Calculated properties

Q: What does DFT-r2SCAN give for CuGe3LaSr (space group Fmmm, orthorhombic)?
A: The quadrupole coupling size (La) is 5.83 MHz, the highest NQR line (La) is 1.15 MHz, the field gradient Vzz (Cu) is 3.54 ×10²¹ V/m², the field gradient's asymmetry (Cu) is 0.16, the quadrupole coupling size (Cu) is 18.9 MHz and the highest NQR line (Cu) is 9.47 MHz.

Task: estimate the r²SCAN+rVV10 result for AlLa3O (space group Cmcm, orthorhombic).
Answer: mean Bader charge (La) 1.00 e, mean Bader charge (Al) -1.55 e and mean Bader charge (O) -1.45 e

Task: estimate the DFT-HSE06 result for barium cuprate (BaCuO2) (space group P4/mmm, tetragonal).
Answer: sizes of the largest moments within atomic spheres (Cu) 0.63 μB

Q: What does DFT-r2SCAN give for Ga4Pd3Sr2Zn (space group P-4m2, tetragonal)?
A: The states at the Fermi level per eV per atom of its element (Sr 4d) is 0.47, the states at the Fermi level per eV per atom of its element (Pd 4d) is 0.22, the states at the Fermi level per eV per atom of its element (Zn 3d) is 0.014, the states at the Fermi level per eV per atom of its element (Ga 4s) is 0.057 and the states at the Fermi level per eV per atom of its element (Ga 4p) is 0.59.

Q: What does DFT-r2SCAN give for CsTl3(SeO3)2 (space group P-3)?
A: The nearest neighbours (Se–O) is 1.70 Å, the nearest neighbours (Tl–O) is 2.71 Å and the nearest neighbours (Cs–O) is 3.00 Å.

Q: What does DFT-r2SCAN give for AsC2GaNb4 (space group P-6m2, hexagonal)?
A: The mean Bader basin volume (Nb) is 13.1 Å³, the mean Bader basin volume (Ga) is 20.1 Å³, the mean Bader basin volume (C) is 11.7 Å³ and the mean Bader basin volume (As) is 19.6 Å³.

Task: estimate the DFT-r2SCAN result for Ba2Ag5Au12 (space group R-3m).
Answer: mean Bader basin volume (Ba) 24.5 Å³, mean Bader basin volume (Ag) 17.1 Å³ and mean Bader basin volume (Au) 21.1 Å³

Task: estimate the DFT-r2SCAN result for C3ScW2Y (space group Cm, monoclinic).
Answer: interband ε2 (3 eV) 10 and interband ε2 (5 eV) 8.5

Q: What does DFT-r2SCAN give for CuGaNb2 (space group P4/mmm, tetragonal)?
A: The quadrupole coupling size (Cu) is 21.7 MHz, the highest NQR line (Cu) is 10.8 MHz, the field gradient Vzz (Ga) is -5.77 ×10²¹ V/m², the field gradient's asymmetry (Ga) is 0.00, the quadrupole coupling size (Ga) is 23.9 MHz and the highest NQR line (Ga) is 11.9 MHz.

Q: What does DFT-r2SCAN give for ScPtGaSi (space group Cmc21)?
A: The calculated band gap is 0.00 eV.

Task: estimate the r²SCAN+rVV10 result for AtOTb (space group P4/nmm, tetragonal).
Answer: mean electron mass 1.50 m_e

Q: What does DFT-r2SCAN give for AgCl6LiSn (space group P-31c, trigonal)?
A: The mean electron mass is 0.62 m_e.

Q: What does r²SCAN+rVV10 give for AgCsSe4 (space group P212121, orthorhombic)?
A: The field gradient Vzz (Cs) is -4.41 ×10²¹ V/m², the field gradient's asymmetry (Cs) is 0.60, the quadrupole coupling size (Cs) is 0.365 MHz, the highest NQR line (Cs) is 0.075 MHz, the field gradient Vzz (Ag) is 6.30 ×10²¹ V/m² and the field gradient's asymmetry (Ag) is 0.82.

Q: What does DFT-r2SCAN give for defect spinel O8Ti3Zn2?
A: The mean Bader basin volume (Zn) is 10.4 Å³, the mean Bader basin volume (Ti) is 6.9 Å³ and the mean Bader basin volume (O) is 13.2 Å³.

Q: What does DFT-r2SCAN give for PaS8Ti4 (space group R-3m, rhombohedral)?
A: The energy of formation is -1.70 eV/atom.

Q: What does r²SCAN+U give for Mn5SnO8 (space group C2)?
A: The electron density of states mass is 0.39 m_e, the effective density of conduction states at 300 K is 6.1e+18 per cm³, the distance to the next conduction band of its spin is 0.31 eV, the hole mass is 6.5 m_e, the hole density of states mass is 5.9 m_e and the effective density of valence states at 300 K is 3.6e+20 per cm³.

Q: What does DFT-r2SCAN give for GeIrO4 (space group Cmmm, orthorhombic)?
A: The interband ε2 (3 eV) is 2.2 and the interband ε2 (5 eV) is 3.1.

Q: What does r²SCAN+U give for NaO8U3 (space group P-62m, hexagonal)?
A: The nearest neighbours (U–O) is 2.11 Å and the nearest neighbours (Na–O) is 2.37 Å.

Task: estimate the r²SCAN+rVV10 result for Ag2Br4F2Ir (space group C2/m, monoclinic).
Answer: net moment 0.11 μB/atom

Q: What does DFT-r2SCAN give for Au8Ca3Si3 (space group C2/m, monoclinic)?
A: The interband ε2 (0.5 eV) is 83, the interband ε2 (0.75 eV) is 44, the interband ε2 (1 eV) is 34, the interband ε2 (1.25 eV) is 29, the interband ε2 (1.5 eV) is 23 and the interband ε2 (2 eV) is 17.

Task: estimate the DFT-r2SCAN result for CdHgN2Ti4 (space group P-6m2, hexagonal).
Answer: resistivity times mean free path along worst axis 24.8 ×10⁻¹⁶ Ω m²

Q: What does DFT-r2SCAN give for AuCu4Mn (space group F-43m, cubic)?
A: The nearest neighbours (Cu–Cu) is 2.41 Å, the nearest neighbours (Cu–Au) is 2.83 Å and the nearest neighbours (Mn–Cu) is 2.83 Å.

Q: What does r²SCAN+rVV10 give for Co2PdSe6 (space group C2/m) (remark: elastically unstable)?
A: The elastic constant (C44) is 32.4 GPa, the elastic constant (C55) is 17.3 GPa, the elastic constant (C66) is -8.4 GPa, the elastic constant (C15) is -8.4 GPa, the elastic constant (C25) is -17.1 GPa and the elastic constant (C35) is -11.8 GPa.

Q: What does DFT-r2SCAN give for Ga2HfZn2Zr (space group P-3m1, trigonal)?
A: The volume is 16.8 Å³/atom.